Computed values

gas-phase ion-pair process e⁻ + SiO(OH) → SiO⁺ + OH⁻ + e⁻ by B2GP-PLYP-D3(BJ)//ωB97X-D3(BJ) (remark: not checked against measurements) -> thermochemical reaction threshold ΔE(0 K) 12.48 eV
thermal atomic layer deposition of Mo3Si on the silicon-terminated (110) surface of Mo3Si from Mo(N(CH3)2)4 followed by SiH3Cl, doses: 10 Pa for 2 s then 100 Pa for 10 s, with 5 s purges by a mean-field microkinetic model on rev-vdW-DF2 (worse than guessing on published processes) (remark: this model missed its lab check; growth from the precursor alone may be false; the model has no sink for the precursor's carbon, so any that stays limits growth; some by-products' volatility is assumed; saturation is unsure, as dense layers rebuild the surface; unlimited, CVD-like growth from an endless supply of gas, off the film's composition, with solid C favoured; the precursor alone deposits more if its residues can form a compound) -> net per-cycle Mo growth at 200 °C 0.36 atoms/nm², net per-cycle Si growth at 200 °C 0.71 atoms/nm²
initially bare Ir(100), after adsorbing 6.8 H per nm², reaction H(g) → H(surface), 1.18 nm² cell by r2SCAN+rVV10 (remark: this method missed its lab check) -> mean energy change of the reaction on going from zero to this coverage -3.13 eV
CHCHC(O)CHCC* → CCHC(O)CHCC* + H* on Rh(211) by RPBE//rev-vdW-DF2 (remark: not checked against measurements) -> reaction energy relative to isolated adsorbed species, without coadsorbate interactions -0.42 eV
bulk HfF4 (C2/c), etch reaction HfF4(s) + 2 CH4(g) → HfF2(CH3)2(g) + 2 HF(g) by RPBE//r2SCAN+rVV10 (remark: only r2SCAN+rVV10 has a lab check's verdict) -> overall reaction energy per removed atom 5.03 eV
amorphous gallium-zinc oxide (5:1 Ga:Zn), Ga atom (neighbours O at 1.88, 1.93, 1.93 and 2.14 Å; H at 1.55 Å; nearest metal Ga at 2.88 Å; 1.55 Å from the defect) at an O vacancy holding one H (charge -1; as H on metal; the missing O was bonded to 3 Ga; nearest metals Ga at 1.6 Å, Ga at 1.8 Å, Ga at 2.1 Å, Ga at 3.4 Å and Ga at 3.4 Å) by r2SCAN (remark: such values missed their lab check; a learned potential made the glass; metals trap two of the electrons, and in HSE06 such forms are almost never as stable as charge +1) -> ⁷¹Ga NMR quadrupolar coupling parameter C_Q -13.6 MHz, quadrupolar asymmetry 0.70
A-La2O3, vacancy–H complex (V_O–H_i), charge -2, spin 3/2, on the O site with 4 La at a mean 2.39 Å, about C3v symmetry, nucleus: H with 4 La at 2.33 to 2.44 Å, part of the defect, 3.63 Å from the atom with the most spin by HSE06 (remark: the ground state is unsure) -> A_iso(¹H) -6.15 MHz, electron–nuclear dipolar coupling A_dip of ¹H (A∥ = A_iso + 2A_dip) 1.87 MHz, net unpaired spin inside the atomic Voronoi polyhedron 0.320 electrons, PAW-sphere s spin population of the atom -0.005 electrons, PAW-sphere p spin population of the atom 0.002 electrons
gaseous GaPh, name: phenylgallium by ωB97M-V//ωB97X-D3(BJ) (remark: not checked against measurements) -> adiabatic EA 0.16 eV
a 5-layer stack of WS2 in AbA BaB AbA BaB AbA stacking, sites lettered from the bottom, anions in capitals by LDA (remark: not checked against measurements) -> average electrostatic potential at the atoms of layer 2 relative to those of layer 1 (layers numbered from the bottom) 11.8 mV, average electrostatic potential at the atoms of layer 3 relative to those of layer 2 (layers numbered from the bottom) -0.1 mV, average electrostatic potential at the atoms of layer 4 relative to those of layer 3 (layers numbered from the bottom) 0.1 mV, average electrostatic potential at the atoms of layer 5 relative to those of layer 4 (layers numbered from the bottom) -11.8 mV
gas-phase dissociation Ge(O)Me2 → Ge(O)Me + CH3 by PBE0-D3(BJ)//ωB97X-D3(BJ) (remark: not checked against measurements) -> D_0 2.79 eV
the reaction Ru(CH2CHCHCH2)(PhEt)* + O* → Ru(PhEt)* + CH2CHCHCH2O* on Ru(0001), PhEt: ethylbenzene by r2SCAN+rVV10//rev-vdW-DF2 (remark: the same calculation in rev-vdW-DF2 missed its lab check; only an estimate, as no saddle converged) -> activation barrier with respect to the separately adsorbed reactants 2.04 eV
2H-MoS2 (monolayer, free-standing), defect: CH_S by dielectric-dependent range-separated hybrid r2SCAN (remark: depends on the cell's size; a charge is only barely stable; such values missed their lab check) -> (+1/0) donor level above the valence band 0.09 eV, (+1/0) donor level below the conduction band 2.66 eV, position of the +1/0 defect transition level relative to E_vac -6.57 eV
AlN (P63mc), ordered alloy with Y on 1 of 2 Al sites, wurtzite structure, neutral AlYN2 cell of symmetry P3m1, Y fills whole (0001) planes, in tension along [0001], other stresses relaxed by r2SCAN -> lateral strain in the [2-1-10] direction at 1% elongation -0.4 %, lateral strain in the [2-1-10] direction at 2.5% elongation -0.9 %, lateral strain in the [2-1-10] direction at 5% elongation -1.7 %, lateral strain in the [2-1-10] direction at 7.5% elongation -2.3 %, lateral strain in the [2-1-10] direction at 10% elongation -2.9 %, lateral strain in the [2-1-10] direction at 12.5% elongation -3.3 %
gas-phase reaction IrCp(CO)(NH3) → IrCp(CO) + NH3 by r2SCAN-D4//PBE0-D3(BJ) (remark: not checked against measurements; a ground state's spin is unsure) -> BDE_298 136.1 kJ mol⁻¹
the gas-phase dissociative electron attachment e⁻ + HCS → CS⁻ + H by B2GP-PLYP-D3(BJ)//ωB97X-D3(BJ) (remark: not checked against measurements) -> thermochemical reaction threshold ΔE(0 K) 2.11 eV
Al2O3(0001) (α phase, clean surface), intact adsorbed pyrrole, coverage 0.73 per nm² by r2SCAN on r2SCAN+rVV10 geometries -> adsorbate-induced vacuum level shift relative to the adsorbate-free surface -0.20 eV
interstitial Na atom in hydrogenated amorphous silicon containing 10 at.% hydrogen, charge +1, mean over cells by r2SCAN (remark: not checked against measurements; a learned potential made the glass; a saddle is unconfirmed) -> Em for migration 10 Å away from the lowest-energy site 1.95 eV
gas-phase reaction Ga(NiPr2)3 → GaH(NiPr2)2 + iPrN=CMe2 by transition-state theory on ωB97M-V//PBE0-D3(BJ) (remark: not checked against measurements) -> lg(k∞/s⁻¹) at T = 200 °C -4.4, lg(k∞/s⁻¹) at T = 300 °C -1.4, lg(k∞/s⁻¹) at T = 400 °C 0.7
bare W(110) versus amorphous SiO2 with 4.1 OH per nm², initial uptake of WCl5 after the inhibitor acetylacetone (enol) (100 Pa; a layer with a one-molecule gap in each cell wherever it stays), precursor at 10 Pa by transition-state theory on rev-vdW-DF2//r2SCAN+rVV10 (no better than guessing on published processes) (remark: this method missed its lab check on sticking probabilities; first steps on ideal surfaces, not a film's selectivity; one patch of a glass that a learned potential made; the slab has a lower form; this approach missed its lab check on selectivity; uptake on W(110) may be too high) -> log10 of the relative uptake rate on W(110) versus SiO2 at 250 °C 1.3, log10 of the relative uptake rate on W(110) versus SiO2 at 400 °C 2.0, log10 of the relative uptake rate on W(110) versus SiO2 at 550 °C 2.3
GaN (wurtzite), Be content 8.33% and Si content 8.33% of cation sites, stress-free, one quasi-random Ga40Be4Si4N48 cell, single domain by HSE06 (remark: not checked against measurements) -> piezoelectric tensor component e33 0.61 C/m², piezoelectric tensor component e31 -0.39 C/m², piezoelectric tensor component e15 -0.24 C/m², piezoelectric modulus e31,f of a laterally clamped film -0.53 C/m²
amorphous MoO3 slab with a surface OH density of 4.1 per nm², modeling the native oxide on molybdenum, reaction OH* + BuPO3H2 → O2P(OH)Bu* + H2O (BuPO3H2 = butylphosphonic acid), 1.46 nm² cell, gas at 10 Pa by transition-state theory on rev-vdW-DF2//r2SCAN+rVV10 (remark: this method missed its lab check on sticking probabilities; a higher saddle may lie on the way; no saddle was found; one patch of a glass that a learned potential made; the path is probably at a poor site) -> log10 of the reaction probability per surface collision at 250 °C -2.4
antipolar orthorhombic Pbca HfO2, clamped to the polar phase's (011) plane at -2% biaxial strain, in its own lowest orientation by PBEsol (remark: not checked against measurements) -> smallest pseudocubic lattice constant 4.996 Å, intermediate-length cell edge in the pseudocubic setting 5.036 Å, longest edge of the pseudocubic cell 5.124 Å
amorphous InGaZnO4 quenched at 270 K/ps, O atom (bonded to 2 In and 1 Ga; 3.44 Å from the defect) at an O vacancy (charge 0; the missing O was bonded to 2 In and 1 Ga; nearest metals In at 1.7 Å, In at 2.1 Å, Ga at 2.4 Å, Ga at 3.1 Å and Ga at 3.4 Å) by HSE06 on r2SCAN geometries (remark: such values missed their lab check; a learned potential made the glass; the structure isn't a minimum in HSE06) -> ¹⁷O quadrupolar coupling constant C_Q 6.05 MHz
SiH3OC(CH3)(CHC(CH3)(O))* on Cu(111) by RPBE//rev-vdW-DF2 (remark: the same calculation in rev-vdW-DF2 missed its lab check; a lower, chelated state may have been missed; some starts fell apart, so it may be short-lived) -> surface binding energy of the adsorbate, Eb (negative if bound) 0.87 eV, E_form using CH4, H2O, SiH4 and H2 gases as references 7.07 eV